Computed values

ScRe3OsSi2 in Amm2 by r²SCAN → total density of states (TDOS) at EF 0.47 per eV per atom
NiNbO4 in No. 12 by r2SCAN+U → total density of states (TDOS) at EF 0.22 per eV per atom